At the r2SCAN level, a Mg dopant on a Si site (MgSi) in iridium monosilicide (space group Pnma) (remark: not checked against measurements) shows a heat of solution of magnesium (references: bulk Mg and bulk Si) of 1.53 eV. According to RPBE, a dangling bond on a Ga atom back-bonded to two As and one O, near the interface between Al2O3 and In0.5Ga0.5As(001) terminated by cations (0.5 Å into the In0.5Ga0.5As from interface 1, the upper cation-terminated (001) face of In0.5Ga0.5As against Al2O3, total charge 0, reaction: among the atoms of Ga-H + HCl, a step that breaks Cl-H and forms In-Cl, Al-O and H-H) (remark: one path at one site in one model; a more direct path may be much lower; the H2 is bound to the site; no saddle lies above both ends; not checked against measurements) has an ETS − [E(neutral passivated site) + E(HCl, gas)] of 0.79 eV. According to r2SCAN, an O atom (bonded to 1 In and 2 Ga; 2.87 Å from the defect) at interstitial H (charge +1; as a hydroxyl; nearest metals In at 2.7 Å, In at 2.8 Å, Zn at 2.9 Å, Zn at 2.9 Å and Ga at 3.1 Å) in amorphous multicomponent oxide with In, Ga and Zn cations in a mole ratio of 1:1:2 (remark: not checked against measurements; a learned potential made the glass; without the cell's charged background, about 0.2 eV higher per unit of positive charge; with the core hole its sign may differ) has an initial-state contribution to the O 1s binding energy shift from the average over O atoms in the defect-free film of 0.56 eV and an initial-state chemical shift of the O 1s XPS binding energy from the same atom's defect-free value of -0.07 eV. According to RPBE on rescaled r²SCAN geometries, a free-standing [10-10] nanowire (d = 0.65 nm) of Al3 Pt2 (space group P-3m1) (15 atoms per repeat, as Al9Pt6) (remark: not checked against measurements; partly reconstructed from the ideal cut) has an excess energy with respect to bulk at 0 K of 0.862 eV atom⁻¹ and a (E − E_bulk)/A at 0 K (A the nominal surface area) of 1.36 J m-2. According to r²SCAN+rVV10, the reaction O-H* + ZnMe2 → O-ZnMe* + CH4 (first ligand exchange) on a-InGaZnO4 surface with an areal OH density of 6.9 × 10¹⁴ cm⁻² (1.16 nm² cell) (remark: one patch of a glass that a learned potential made) has a TS bond length of the new H-C bond of 1.33 angstrom, a TS bond length of the new Zn-O bond of 2.86 angstrom, a TS bond length of the scissile O-H bond of 1.33 angstrom, a TS bond length of the scissile Zn-C bond of 2.12 angstrom and a lower bound on the imaginary frequency of the transition state of 1037 cm⁻¹. According to r2SCAN, InSb (F-43m) with Ge on 6.25% of the In sites (9.0×10²⁰ cm⁻³) (periodic array of neutral dopants, at the undoped r2SCAN+rVV10 lattice, no spin-orbit coupling) (remark: not checked against measurements; the doped cell's gap is inverted) has a host-core-aligned shift of the valence band maximum (VBM) with doping of -0.060 eV, a spectral weight retained by the valence band edge of 98 %, a Ge character at the top of the valence band of 0.7 %, a CBM shift upon doping, with host-core alignment of -0.323 eV, a band-unfolding weight of the CBM state of 86 % and a Ge character of the CBM of 5.8 %. At the r2SCAN level, the Mn-O pair (Mn on Cu's site and interstitial O) in CuAl2 (space group I4/mcm) (θ phase structure, 96-site supercell, 3.84 Å apart, sharing 1 host neighbour, O beside 4 Al) shows a relaxation volume difference ΔΩ_rel (pair minus sum of isolated defects) of -0.4 Å^3, a max. displacement of a matrix atom of 0.23 angstrom, a Bader charge on Mn of -1.87 e, a nearest Mn–Cu separation of 2.41 angstrom, a displacement of Mn from the ideal lattice site of 0.02 angstrom and a Bader charge on O of -1.83 e. According to r²SCAN molecular dynamics, the recoil ejection of Al from the surface of bare α-Al2O3(0001) (kick 50° from the outward normal at a random open azimuth to the Al atom, which has 3 Al-O bonds to the surface and is outermost, 1.37 nm² cell at 0 K, one trajectory after a recoil of 24.06 eV) has a displacement of Al along the outward surface normal after 6.42 fs of 0.54 angstrom, a displacement of Al along the outward surface normal after 11.98 fs of 1.01 angstrom, a displacement of Al along the outward surface normal after 18.84 fs of 1.54 angstrom, a displacement of Al along the outward surface normal after 26.41 fs of 2.03 angstrom, a displacement of Al along the outward surface normal after 35.58 fs of 2.55 angstrom and a displacement of Al along the outward surface normal after 45.47 fs of 3.03 angstrom. At the r²SCAN+rVV10 level, the band of the C-H stretch of CH3 bonded to C (the higher in wavenumber of 2 such; one mode per cell) at the reacting site after the step AlMe2(OiPr) → AlMe(OiPr)* + Me* on clean Ru(0001) surface (1.0 nm² cell) (remark: such values missed their lab check in r2SCAN+rVV10; the product may have lower forms) shows a harmonic wavenumber of 3043 cm⁻¹, a band position with Morse anharmonic correction of 2915 cm⁻¹ and a harmonic vibrational frequency upon H-to-D isotopic substitution of 2231 cm⁻¹. At the r²SCAN with semicore states level, an O atom (bonded to 2 In and 1 Ga at 1.83 to 2.20 Å) in amorphous In-Ga-Zn oxide (In:Ga:Zn = 3:2:1) (defect-free, quenched sample 3) (remark: such values missed their lab check; a learned potential made the glass) shows a NQCC C_Q for ¹⁷O of 3.86 MHz. At the r²SCAN molecular dynamics level, one impact of a neutral 25 eV Ar atom on clean MgO(100) surface (incident along the normal, aimed at a point 0.1 Å from the highest Mg atom, on a line that passes 0.10 Å from Mg at the top and 0.09 Å from O 2.1 Å below the top, slab at 0 K, depths below the host's highest atom, negative above it) (remark: the total energy wasn't well conserved; one trajectory, not a mean) shows a projectile KE after 1.2 fs of 25.03 eV, a projectile KE after 7.1 fs of 25.07 eV, a projectile KE after 13 fs of 25.04 eV, a projectile KE after 18.9 fs of 24.13 eV, a projectile KE after 25.3 fs of 14.31 eV and a projectile KE after 26.8 fs of 9.70 eV. At the PBEsol level, HfO2 in the antipolar Pbca structure, dual-substituted on the cation sublattice with 6.25% La and 6.25% P (stress-free, one quasi-random Hf28La2P2O64 cell) (remark: not checked against measurements) shows a calculated band gap (counting any defect levels) of 3.81 eV. According to rev-vdW-DF2, an ordered monolayer of the phosphonic acid C18H39O3P (R-PO(OH)2 → RPO3H* + H*, R = octadecyl, H* on a surface anion) on bare hexagonal La2O3(0001) (2.99 molecules per nm², 2 per cell) (remark: not checked against measurements; protons moved, so the layer isn't quite the equation's product; includes a rearrangement of the surface) has a reaction energy per molecule relative to the uncoated surface and gas-phase molecules (negative = favorable) of -4.96 eV and a SAM formation energy per area vs the unfunctionalized surface and gas-phase precursor (favorable when negative) of -14.8 eV/nm². According to PBEsol on HSE06 geometries, the Sc–Ti complex (ScSi–TiSi) in 4H-silicon carbide (space group P63mc) (4H polytype, charge 0, spin 1/2, on the quasi-cubic site of Si and the quasi-cubic site of Si, about C1 symmetry, nucleus: C with 4 Si at 1.90 to 1.93 Å, 3.19 Å from the atom with the most spin) has an isotropic ¹³C hyperfine coupling constant of 2.40 MHz, a dipolar part of the ¹³C hyperfine interaction, (A∥ − A_iso)/2 of 3.63 MHz and an integrated spin magnetization in the atom's Voronoi volume of 0.033 electrons. According to TASK on r²SCAN+rVV10 geometries, a ferroelectric Pca2_1 Hf0.5Zr0.5O2(001) film sandwiched between Mo(110) electrodes under short-circuit conditions (8 cation planes thick, ordered alloy, bcc Mo strained to fit the film, abrupt single-domain model, polarization counted from cubic fluorite, with Hf in place of all the outermost cations at its top interface, polarized toward the top interface) (remark: not checked against measurements) has an internal electric field along the film normal (positive along the polarization) of -0.2 MV/cm. According to LAK on r²SCAN geometries, an In atom (neighbours O at 2.04, 2.11, 2.31 and 2.39 Å; H at 1.78 Å; nearest metal In at 3.23 Å; 1.78 Å from the defect) at an O vacancy holding one H (charge +1; as H on metal; the missing O was bonded to 3 In; nearest metals In at 2.1 Å, In at 2.3 Å, In at 2.4 Å, Zn at 3.1 Å and In at 3.8 Å) in amorphous In-Zn oxide (In:Zn = 5:1) (remark: such values missed their lab check, which had only other elements; a learned potential made the glass; the sign means little, as η is near 1) has a ¹¹⁵In quadrupole coupling C_Q (eQV_zz/h) of 325 MHz and an asymmetry ηQ of the quadrupole coupling tensor of 0.91.